First-principles data

Mg-site P in LiNbO3-type MgTiO3 (1/8 substitution) was studied in r2SCAN meta-GGA, where its lattice constant a equals 5.112 Å, its lattice constant c equals 13.80 Å, its avg. dopant–NN distance (6 neighbors) equals 2.081 Å and its change in average atomic volume equals 2.154 %.
The neutral W vacancy (6-fold site) in yttrium silver tungsten oxide YAgW2O8 (C2/m, No. 12) (24 atoms per supercell) was studied in HSE06 hybrid DFT, where its average displacement of first-nearest-neighbor atoms away from the defect site equals -0.016 Å and its maximum host-atom displacement equals 1.221 Å.